Calculated properties

| crystal | space group | system | method | remark | result |
|---|---|---|---|---|---|
| cubic Nb3Al | Pm-3n | free-standing 0.49 nm thick (111) film, 7 atomic layers, Al-terminated on both sides, T = 300 K, transport along [10-1] | PBEsol on rescaled r2SCAN geometries | not checked against measurements; very sensitive to the Fermi level | ballistic conductance per width 2.75 G₀/nm; ballistic conductance per cross-sectional area 0.440 ×10¹⁵ S/m²; ratio to the bulk's ballistic conductance per area 0.443; ratio to the bulk's conductivity (at the same constant relaxation time) 0.388 |
| trigonal Ta2N | P-3m1 | free-standing 2.94 nm thick (0001) film, slab of 18 atomic planes cleaved to leave Ta 1.26 Å above the underlying N plane on each face, conduction along [11-20] at 300 K | RPBE on rescaled r2SCAN geometries | not checked against measurements | ballistic conductance per width 20.8 G₀/nm; ballistic conductance per cross-sectional area 0.543 ×10¹⁵ S/m²; ratio to the bulk's ballistic conductance per area 0.800; ratio to the bulk's conductivity (at the same constant relaxation time) 0.595 |
| OsAl | Pm-3m | free-standing 0.43 nm thick (111) film, 5 atomic layers, both faces Al-terminated, 300 K, current along [10-1] | PBEsol + non-self-consistent spin-orbit coupling on rescaled r2SCAN geometries | not checked against measurements; functionals differ widely on its moments | ballistic conductance per width 4.99 G₀/nm; ballistic conductance per cross-sectional area 0.894 ×10¹⁵ S/m²; ratio to the bulk's ballistic conductance per area 0.715; ratio to the bulk's conductivity (at the same constant relaxation time) 0.425 |
| NbAs | I41md | free-standing 0.68 nm thick (112) film, 6 atomic layers, unlike faces with the top one Nb-terminated, with 3.2 H atoms/nm² adsorbed in an ordered layer on the top face, 300 K, current along [1-10] | RPBE on rescaled r2SCAN geometries | not checked against measurements; functionals differ widely on its moments; very sensitive to the Fermi level | ballistic conductance per width (Fermi level shifted by -0.2 eV) 1.75 G₀/nm; ballistic conductance per width (Fermi level shifted by -0.1 eV) 1.56 G₀/nm; ballistic conductance per width (Fermi level shifted by +0.1 eV) 1.60 G₀/nm; ballistic conductance per width (Fermi level shifted by +0.2 eV) 2.59 G₀/nm |
| Ni2Si | Pnma | free-standing 0.74 nm thick (100) film, 18 atomic layers, both faces Ni-terminated and cut 0.63 Å above the next Ni layer, 300 K, current along [010] | RPBE on rescaled r2SCAN geometries | not checked against measurements | ballistic conductance per width 7.35 G₀/nm; ballistic conductance per cross-sectional area 0.755 ×10¹⁵ S/m²; ratio to the bulk's ballistic conductance per area 1.17; ratio to the bulk's conductivity (at the same constant relaxation time) 1.05 |
| tetragonal Pt2Si | I4/mmm | free-standing 0.4 nm thick (001) film, 3 atomic layers, Si-terminated on both sides, T = 300 K, transport along [110] | r2SCAN meta-GGA | not checked against measurements | ballistic conductance per width (Fermi level shifted by -0.2 eV) 1.44 G₀/nm; ballistic conductance per width (Fermi level shifted by -0.1 eV) 1.47 G₀/nm; ballistic conductance per width (Fermi level shifted by +0.1 eV) 1.58 G₀/nm; ballistic conductance per width (Fermi level shifted by +0.2 eV) 1.61 G₀/nm |
| cubic AuAl2 | Fm-3m | free-standing 0.21 nm thick (110) film, 1 atom thick, at 300 K, current in the [001] direction | PBEsol + non-self-consistent spin-orbit coupling on rescaled r2SCAN geometries | not checked against measurements | ballistic conductance per width 3.43 G₀/nm; ballistic conductance per cross-sectional area 1.25 ×10¹⁵ S/m²; ratio to the bulk's ballistic conductance per area 1.90; ratio to the bulk's conductivity (at the same constant relaxation time) 1.34 |
| hexagonal Ru | P63/mmc | free-standing 0.68 nm thick (11-20) film, slab of 5 atomic layers, ordered Cl adlayer (5 atoms/nm²) on the top surface, 300 K, transport along [0001] | RPBE on rescaled r2SCAN geometries | not checked against measurements; functionals differ widely on its moments | ballistic conductance per width (Fermi level shifted by -0.2 eV) 8.30 G₀/nm; ballistic conductance per width (Fermi level shifted by -0.1 eV) 8.25 G₀/nm; ballistic conductance per width (Fermi level shifted by +0.1 eV) 8.07 G₀/nm; ballistic conductance per width (Fermi level shifted by +0.2 eV) 8.71 G₀/nm |
| tetragonal TaP | I41md | free-standing 0.57 nm thick (001) film, 4 atomic layers thick, inequivalent surfaces, Ta-terminated top covered by an ordered nitrogen overlayer at 9 atoms nm⁻², T = 300 K, current ∥ the more conductive in-plane ⟨100⟩ axis | r2SCAN meta-GGA | not checked against measurements | ballistic conductance per width (Fermi level shifted by -0.2 eV) 7.78 G₀/nm; ballistic conductance per width (Fermi level shifted by -0.1 eV) 8.25 G₀/nm; ballistic conductance per width (Fermi level shifted by +0.1 eV) 4.76 G₀/nm; ballistic conductance per width (Fermi level shifted by +0.2 eV) 3.92 G₀/nm |
| tetragonal Al3Ti | I4/mmm | free-standing 2.88 nm thick (101) film, tI8 D0₂₂ lattice, 33-layer slab cut 0.87 Å above the next Al layer, Al termination top and bottom, at 300 K, current parallel to [010] | r2SCAN meta-GGA | not checked against measurements | ballistic conductance per width 16.5 G₀/nm; ballistic conductance per cross-sectional area 0.445 ×10¹⁵ S/m²; ratio to the bulk's ballistic conductance per area 0.808; ratio to the bulk's conductivity (at the same constant relaxation time) 0.677 |
| cubic OsSi | Pm-3m | free-standing 1.03 nm thick (100) film, 7 atomic layers, Si-terminated on both sides, T = 300 K, transport along [011] | r2SCAN meta-GGA | not checked against measurements; magnetic here, unlike the bulk, perhaps spuriously; functionals differ widely on its moments | ballistic conductance per width (Fermi level shifted by -0.2 eV) 8.22 G₀/nm; ballistic conductance per width (Fermi level shifted by -0.1 eV) 7.77 G₀/nm; ballistic conductance per width (Fermi level shifted by +0.1 eV) 7.90 G₀/nm; ballistic conductance per width (Fermi level shifted by +0.2 eV) 8.01 G₀/nm |
| cubic PtAl2 | Fm-3m | free-standing 0.21 nm thick (110) film, 1 atom thick, at 300 K, current in the [1-10] direction | PBEsol on rescaled r2SCAN geometries | not checked against measurements | ballistic conductance per width (Fermi level shifted by -0.2 eV) 2.69 G₀/nm; ballistic conductance per width (Fermi level shifted by -0.1 eV) 3.06 G₀/nm; ballistic conductance per width (Fermi level shifted by +0.1 eV) 3.75 G₀/nm; ballistic conductance per width (Fermi level shifted by +0.2 eV) 4.11 G₀/nm |
| MoP | P-6m2 | free-standing 0.84 nm thick (10-10) film, 6 atomic layers, unlike faces with the top one P-terminated, with 9.7 O atoms/nm² adsorbed in an ordered layer on the top face, 300 K, current along [0001] | r2SCAN meta-GGA | not checked against measurements | ballistic conductance per width 3.92 G₀/nm; ballistic conductance per cross-sectional area 0.361 ×10¹⁵ S/m²; ratio to the bulk's ballistic conductance per area 0.492; ratio to the bulk's conductivity (at the same constant relaxation time) 0.215; ratio to the clean film's ballistic conductance (along the same crystal direction) 0.483 |
| hexagonal Al3Ir | P63/mmc | free-standing 0.39 nm thick (0001) film, 3 atomic layers thick, Al outermost and Al/Ir second on each side, 1.32 Å apart before relaxation, current in the [1-100] direction at 300 K | r2SCAN meta-GGA | not checked against measurements; magnetic here, unlike the bulk, perhaps spuriously; another spin state competes | ballistic conductance per width 3.26 G₀/nm; ballistic conductance per cross-sectional area 0.653 ×10¹⁵ S/m²; ratio to the bulk's ballistic conductance per area 2.79; ratio to the bulk's conductivity (at the same constant relaxation time) 2.35; share of the ballistic conductance in the majority spin channel 69 % |
| Pd2Al3 | P-3m1 | free-standing 0.8 nm thick (10-10) film, 7 atomic layers, both faces Al-terminated, 300 K, current along [0001] | PBEsol + non-self-consistent spin-orbit coupling on rescaled r2SCAN geometries | not checked against measurements | ballistic conductance per width 3.15 G₀/nm; ballistic conductance per cross-sectional area 0.305 ×10¹⁵ S/m²; ratio to the bulk's ballistic conductance per area 0.678; ratio to the bulk's conductivity (at the same constant relaxation time) 0.533 |
| NbP | I41md | free-standing 1.09 nm thick (112) film, 10 atomic layers, unlike faces with the top one Nb-terminated, with 3.4 Cl atoms/nm² adsorbed in an ordered layer on the top face, 300 K, current along [1-10] | r2SCAN meta-GGA | not checked against measurements; magnetic here, unlike the bulk, perhaps spuriously; functionals differ widely on its moments | ballistic conductance per width 2.55 G₀/nm; ballistic conductance per cross-sectional area 0.180 ×10¹⁵ S/m²; ratio to the bulk's ballistic conductance per area 2.73; ratio to the bulk's conductivity (at the same constant relaxation time) 1.01; share of the ballistic conductance in the majority spin channel 63 %; ratio to the clean film's ballistic conductance (along the same crystal direction) 1.04 |